Computed values

Compound, Symmetry, Functional, Remark, Net moment [μB/atom]
OZr3, "P6_322, #182", DFT-r2SCAN, -, 0.0
B2MnO8Si2, "P-3, #147", r²SCAN+U, the magnetic order is undecided, 0.0
Al3Co, "C2/m, #12", DFT-r2SCAN, -, 0.0
MnO3Sr2, "Pca2_1, #29", r²SCANh, -, 0.0
F7InSr2, "P2_1/c, #14", DFT-r2SCAN, -, 0.0
CsLiMn2P2, P4/nmm, HSE06+D3, -, 0.0
F2Te3Zr2, "C2/m, #12", r²SCAN+rVV10, -, 0.0
BaLaO2, "R-3m, #166", DFT-r2SCAN, -, 0.0
BaLa2Mn3N6, "C2, #5", DFT-r2SCAN, -, 0.1
Mg2O5Rh2, "Pbam, #55", DFT-r2SCAN, -, 0.0
CoSnNbO6, P321, r²SCAN+U+rVV10, -, 0.0
CuAuTa2Se5, Cmcm, r²SCAN+rVV10, -, 0.0
O6RhSc3, "R3, #146", r²SCAN+rVV10, -, 0.0
Al5C5V2, "P6_3/mmc, #194", DFT-r2SCAN, -, 0.0
As2Ca2Fe2LaLuN6Nb2SSr, "I4mm, #107", DFT-r2SCAN, -, 0.0
GeTa4, "I-4, #82", DFT-r2SCAN, -, 0.0
CrO6Y2, "C2/c, #15", DFT-r2SCAN, -, 0.0
Ni4P3Ti2, "Pnma, #62", r²SCAN+rVV10, -, 0.0
O5SnZr2, "P4/mmm, #123", r²SCAN+rVV10, -, 0.0
Sn3Sr3Zn, "Imm2, #44", DFT-r2SCAN, -, 0.0
CsFeO2, "Ima2, #46", r²SCAN+U, -, 0.0
O4SiZn2-II, -, DFT-PBEsol, -, 0.0
AlNiO6Ta, "P-31c, #163", r²SCAN+U, -, 0.0
KNiO2, "C2/m, #12", r²SCANh, the magnetic order is undecided, 0.0
Ga5Hf6N10, "P3m1, #156", DFT-r2SCAN, -, 0.0
NbSe, "Pmc2_1, #26", r²SCAN+rVV10, -, 0.0
Mo2TcB2, P4/mbm, DFT-r2SCAN, -, 0.0
Nb5O15Tc, "Cc, #9", DFT-r2SCAN, -, 0.0
Al3BSr, "P-1, #2", DFT-r2SCAN, -, 0.0
tetragonal perovskite BaO3Ti, -, DFT-r2SCAN, -, 0.0
Te3YZr2, "Pmmn, #59", r²SCAN+rVV10, -, 0.0
As5NbTi3, "Cm, #8", r²SCAN+rVV10, the magnetic order is undecided, 0.0